* Al1 As3 In2 (space group P-3m1, no. 164), point defect Al_As⁰ (next to 6 In), vs. pure elements, 24 atoms/cell: SevenNet-0 (machine-learned potential) (remark: doubtful) defect formation energy 0.6 eV